First-principles data

CsInH4 (space group F-43m) by r2SCAN meta-GGA -> theoretical density 3.023 g/cc, ⟨d_NN⟩ 2.038 Å, a-axis length 8.209 Å, average distance from the In site to its 4 nearest neighbors 1.765 Å
intermetallic NbV3Au3 (space group #183) by r2SCAN meta-GGA (remark: not the ground state; doubtful) -> theoretical density 12.20 g/cc, ⟨d_NN⟩ 2.537 Å, a-axis length 5.228 Å, lattice constant c 4.811 Å, average nearest-neighbor distance for niobium atoms 2.145 Å, average nearest-neighbor distance for vanadium atoms 2.591 Å
NbTiMoS6 (space group P3m1) by r²SCAN+D3(BJ) -> theoretical density 4.241 g/cc, ⟨d_NN⟩ 2.433 Å, a-axis length 3.276 Å, lattice constant c 18.07 Å, average distance from the Nb site to its 6 nearest neighbors 2.458 Å
intermetallic Ag5AuCu2 (space group #139) by r2SCAN meta-GGA -> theoretical density 11.25 g/cc, ⟨d_NN⟩ 2.809 Å, a-axis length 5.617 Å, lattice constant c 8.074 Å, average distance from the Ag site to its 12 nearest neighbors 2.824 Å